- aluminum- and cerium-doped Pca2_1 Hf<sub>0.5</sub>Zr<sub>0.5</sub>O<sub>2</sub> with the two dopants on 6.25% and 3.12% of the cation sites respectively and 1.56% of the O sites vacant for charge compensation, zero external stress, random alloy modelled by one Zr<sub>15</sub>Hf<sub>14</sub>Al<sub>2</sub>CeO<sub>63</sub> SQS: DFT (PBEsol) mean static permittivity (at fixed strain) 26.0, static permittivity along the long axis a (at fixed strain) 21.7, static permittivity along b (at fixed strain) 27.9, static permittivity along the polar axis c (at fixed strain) 28.5
- the reaction CCN* → CN* + C* on Al-terminated γ-TiAl(110): optB88-vdW//rev-vdW-DF2 (remark: the same calculation in rev-vdW-DF2 missed its lab check) activation barrier from the adsorbed reactant 1.03 eV
- the gas-phase dissociation H3PO4⁻ → HOPO2OH + H⁻, parent molecule: phosphoric acid: ωB97M-V//ωB97X-D3(BJ) (remark: not checked against measurements; the ion is at best metastable) dissociation energy at 0 K 3.92 eV
- amorphous HfO<sub>2</sub> surface bearing 6.7 OH groups per nm², reaction [C2H3O2]* + HfCp2Me2 → Me* + [C2H3O2]Hf(C5H5)2Me* (HfCp2Me2 = bis(cyclopentadienyl)dimethylhafnium) at a full inhibitor layer of acetic acid (bound by AcOH + OH* → C2H3O2* + H2O; 6.7 per nm²), A = 1.19 nm², P = 10 Pa: transition-state theory on optB88-vdW//r²SCAN+rVV10 (remark: not checked against measurements; from a constrained structure, not a true saddle; one patch of a glass that a learned potential made; with estimated vibrations) Arrhenius activation energy of the reaction from the adsorbed state (250 °C) 1.81 eV, log10 of the rate constant of the reaction from the adsorbed state in s⁻¹ (250 °C) -6.1, log10 of the reverse rate constant in s⁻¹ (250 °C) 11.8, log10 of the forward rate per site in s⁻¹, ignoring the reverse reaction (250 °C) -11.1
- sodium–tin neutral-atom pair in isolation, energy: CM frame, scattering: classical, potential: repulsive part, state: lowest found: scalar-relativistic PBE0 (remark: not checked against measurements) momentum-transfer cross section (at 100 eV) 3.61 Å², momentum-transfer cross section (at 300 eV) 2.18 Å², momentum-transfer cross section (at 1000 eV) 1.06 Å², momentum-transfer cross section (at 3000 eV) 0.502 Å²
- CH<sub>3</sub>CH(CH<sub>2</sub>)NC(CH<sub>3</sub>)O/Co(0001): r²SCAN+rVV10//rev-vdW-DF2 (remark: the same calculation in rev-vdW-DF2 missed its lab check) formation energy (against CH4(g), NH3(g), H2O(g) and H2(g)) 4.21 eV
- low-density non-crystalline InGaZnO<sub>4</sub> (mass density 5.53 g/cm³), O atom (bonded to 1 In, 1 Ga and 1 Zn at 1.84 to 2.04 Å), no defects, quench #7: HSE06 on r²SCAN geometries (remark: such values missed their lab check; a learned potential made the glass) quadrupole coupling C_Q of ¹⁷O 5.90 MHz
- Ru(C<sub>2</sub>H<sub>4</sub>)Cl<sub>3</sub>(ads) on RuAl(100) with Al termination: rev-vdW-DF2 (remark: this method missed its lab check; the program warned about an electronic state) formation energy (against Ru(s), CH4(g), HCl(g) and H2(g)) -2.69 eV
- TiSi<sub>2</sub> (Fddd), Ge randomly substituted for Si, 6.2 defects per 100 lattice sites, i.e. 9% of the Si sublattice, static lattice, directionally averaged: LDA + Kubo-Greenwood on PBEsol geometries (remark: not checked against measurements; the extrapolation to zero broadening is over 20% unsure; unreliable and perhaps mostly an artifact, as the method gives even the perfect crystal a sizable resistivity) residual resistivity 3.2 μΩ cm, residual resistivity per defect concentration 0.52 μΩ cm per % of sites
- replacement of H2O in [RuF4(H2O)2] by F⁻ to form [RuF5(H2O)]⁻ in aqueous solution: r²SCAN-D4/SMD//B3LYP-D4 with no outer waters (remark: the same calculation in ωB97M-V/SMD missed its lab check; the method's mean absolute error on like measurements is 8.8 log units) log10 of the binding constant at 25 °C 17.4
- amorphous SiO2, one triplet O2 molecule: rev-vdW-DF2 on r²SCAN+rVV10 geometries (remark: not checked against measurements; a learned potential made the glass; the search can miss sites where the gas takes an electron or reacts) barrier to permeation (highest point of the easiest path through the glass, relative to the free gas, median over 5 cells) 0.60 eV, barrier to diffusion (highest point of the easiest path through the glass, relative to the lowest site, median over 5 cells) 0.85 eV
- an interstitial N2 molecule in amorphous Ga-Zn oxide (Ga:Zn = 1:5), at a site beside a void where it rests at charge 0 as an N2 molecule, with N bonded to no metal, and N bonded to no metal, Fermi level at the conduction band minimum, against N2 gas: HSE06 (relaxed in HSE06) (remark: a learned potential made the glass; not checked against measurements; without dispersion; one site in one model) formation energy (charge 0) 1.43 eV
- a-In-Ga-O (cation ratio In:Ga = 1:2), O atom (bonded to 3 In and 1 Ga; 3.63 Å from the defect) at interstitial H (charge -1; as a hydroxyl; nearest metals In at 2.6 Å, In at 2.7 Å, Ga at 2.9 Å, Ga at 3.0 Å and Ga at 3.2 Å): r2SCAN meta-GGA (remark: not checked against measurements; a learned potential made the glass; metals trap two of the electrons, and in HSE06 such forms are almost never as stable as charge +1; includes a lasting rearrangement of the glass; without the cell's charged background, about 0.2 eV higher per unit of positive charge; with the core hole its sign may differ) initial-state O 1s binding-energy shift (relative to its element's mean in the defect-free film) 0.27 eV, initial-state O 1s binding-energy shift (relative to the same atom without the defect) -0.03 eV
- RuH(PF<sub>2</sub>)(PF<sub>3</sub>)<sub>2</sub>/Ru(0001): r²SCAN+rVV10//rev-vdW-DF2 (remark: the same calculation in rev-vdW-DF2 missed its lab check) formation energy (against Ru(s), HF(g), PH3(g) and H2(g)) -9.33 eV
- dissociation of adsorbed N<sub>2</sub>H<sub>4</sub> into 2 adsorbed NH<sub>2</sub> on Rh(111) at a Cl precoverage of 4.0 nm⁻², 1.01 nm² surface supercell: optB88-vdW//rev-vdW-DF2 (remark: the same calculation in rev-vdW-DF2 missed its lab check on clean surfaces' barriers) activation barrier from the adsorbed reactant 0.44 eV, reverse activation barrier from the separately adsorbed products 1.46 eV, energy of the transition state less that on the clean surface, both relative to the gas -0.01 eV
- amorphous In-Ga-Zn-O (In:Ga:Zn = 3:1:1), O vacancy (charge +1; the missing O was bonded to 3 In; nearest metals In at 1.9 Å, In at 2.1 Å, In at 2.7 Å, Zn at 3.2 Å and In at 3.6 Å): HSE06 on r²SCAN geometries (remark: not checked against measurements; a learned potential made the glass; this form is never the stable one in HSE06) standard deviation of the whole ESR pattern from In, Ga and H hyperfine splittings 286.3 mT, standard deviation of the whole ESR pattern from In, Ga and H hyperfine splittings (without the nucleus that adds most) 168.9 mT, participation ratio of the spin (as a share of a cell of about 170 atoms) 0.047